[r2SCAN+rVV10] Cr2Si [I4/mmm]: maximum local magnetic moment = 1.31 μ_B, magnetization = 0.00 T, magnitude of the spin polarisation P at the Fermi energy = 0.00 %, FM stabilisation energy against the most favourable competing order = -17.7 meV per magnetic atom
[r2SCAN+U] NiWSiO6 [P-1] (remark: the magnetic order is undecided): maximum local magnetic moment = 1.71 μ_B, magnetization = 0.11 T, FM stabilisation energy against the most favourable competing order = -3 meV per magnetic atom
[r2SCAN+rVV10] keutschite (AgCu2AsS4): B0 = 78 GPa
[r²SCAN] Ta2WO8 [Cm]: formation energy = -2.79 eV atom⁻¹
[r2SCAN+rVV10] BiRh3S6 [C2/m]: volumetric mass density = 5.80 g/cm3, signed distance to the hull of all other phases (positive above) = 114 meV per atom, cohesive energy = 4.33 eV atom⁻¹
[HSE06+D3] Cu2TiTe2 [P-3m1]: formation energy = -0.35 eV atom⁻¹
[r2SCAN+rVV10] PdGaF7 [C2221]: volume per atom = 11.2 Å³ per atom
[r²SCAN] AuMoN [C2/m]: volume per atom = 13.1 Å³ per atom